Computed values

Within DFT (r2SCAN), NiCuGa2 in Pnma, orthorhombic is found to have an absorption cross section per unit volume of a small sphere in water from 400 to 700 nm of 13 μm²/μm³ and an absorption cross section per unit volume of a small sphere in water from 700 to 1350 nm of 5.5 μm²/μm³.
Within DFT (r2SCAN), TaCoB in P2_1/m, monoclinic is found to have an average volume per atom of 11 A^3/atom.
RbBa3TaO6 in R-3c, rhombohedral was studied in DFT (r2SCAN), where its minimum tantalum–oxygen bond distance d_min equals 2.02 Å, its minimum rubidium–oxygen bond distance d_min equals 2.73 Å and its minimum barium–oxygen bond distance d_min equals 2.75 Å.
CeNbO4 in I41/a was studied in r²SCAN+U, where its average QTAIM atomic volume of Ce equals 16.8 Å³, its average QTAIM atomic volume of Nb equals 10.2 Å³ and its average QTAIM atomic volume of O equals 14.0 Å³.